| Compound | Symmetry | Case | Theory | Calculated energy gap [eV] |
|---|---|---|---|---|
| Hg2SnSiAs4 | I-4 | (100) surface, 9.0 Å film | HISS | 1.23 |
| Rh₄Ni₅ | I4/mmm, #139 | (100)-oriented surface, 7.7 Å thick film | hybrid DFT (HSE06) | 0.00 |
| BaTiPt | P4/nmm, #129 | (101)-oriented surface, 11.6 Å thick film | hybrid DFT (HSE06) | 0.00 |
| Ca2AlCrF10 | P-1 | - | evGW@r2SCAN | 9.92 |